First-principles data

Formula & Space group & System & Theory & Remark & Result & measured \\
\hline
tetragonal HfTi₄C₄P & I4/mmm, #139 & - & r2SCAN meta-GGA & - & density of states within about 0.2 eV of the Fermi level 0.222 states/eV per atom & - \\
cubic ScSn₂TaO₆ & Fm3̄m, #225 & - & SevenNet-0 (machine-learned potential) & - & volume 14 Å³ per atom & - \\
monoclinic Nb₃PtO₈ & Cm, #8 & - & HSE06 hybrid DFT & - & theoretical band gap 0.0 eV & - \\
orthorhombic HfTa₂Ir₃Zn₆ & Cmm2, #35 & - & PET-OMat-S (machine-learned potential) & without LO-TO splitting & top optical phonon 183 cm⁻¹ & - \\
Hf3IrPdIn3 & P-6 & - & SevenNet-l3i5 (machine-learned potential) & - & shear modulus (Hill average) 29.38 GPa; Young's modulus (Hill average) 81.13 GPa; elastic constant C11 154.6 GPa; elastic constant C12 95.20 GPa; elastic constant C13 93.82 GPa; elastic constant C33 147.3 GPa & - \\
cubic TaNiAgAl & F4̄3m, #216 & - & HSE06 hybrid DFT & - & theoretical band gap 0.0 eV & - \\
Fe3N & P6322 & spins up-up-down-down & DFT (PBEsol) & - & net moment 0.0 μB per atom & Fe3N (ε, P6322): saturation moment per atom = 1.49 μB (298 K) \\
trigonal ordered SnS₀.₅Se₀.₅Te & P3m1, #156 & - & r²SCAN+rVV10 & - & energy of formation -0.1 eV per atom & - \\